Calculated properties

DFT-r2SCAN predicts that Mo$_3$S$_4$ in R$\bar{3}$ has a bulk modulus of 70 GPa.
DFT-r2SCAN predicts that Ga2Al2TiO8 in C2/m has a bulk modulus of 175 GPa.